Calculations on an O atom (bonded to 1 In, 1 Ga and 1 Zn at 1.82 to 2.05 Å) in low-density a-InGaZnO4 model with ρ = 5.24 g·cm⁻³ (defect-free, quenched sample 7) with r2SCAN with semicore states (remark: such values missed their lab check; a learned potential made the glass) yield a ¹⁷O NMR quadrupolar coupling parameter C_Q of 4.83 MHz.